Simulation summary

compound; symmetry; system; theory; remark; highest phonon wavenumber at q = 0 (without LO–TO splitting) [cm^-1]
PbSn3O8; Cmmm; -; MACE-MPA-0 (machine-learned potential); without LO-TO splitting; 671
MgZnTi2O6; Cm; -; MACE-MPA-0 (machine-learned potential); without LO-TO splitting; 803
MnAuNiGe; F-43m; -; MACE-MPA-0 (machine-learned potential); without LO-TO splitting; 173
GaBP₂; #115; -; DFT-LDA; without LO-TO splitting; 680
Ti₂NBr; #25; -; MACE-MPA-0 (machine-learned potential); without LO-TO splitting; 351
Mg₂CdWO₆; #44; -; GGA-PBEsol; without LO-TO splitting; 841
InGaN₂; #115; -; PET-MAD-S 1.6 (machine-learned potential); without LO-TO splitting; 627
Ga₄Al₂P₅Sb; #6; fixed Ga₄Al₂As₅Sb cell; PET-MAD-S 1.6 (machine-learned potential); without LO-TO splitting; 395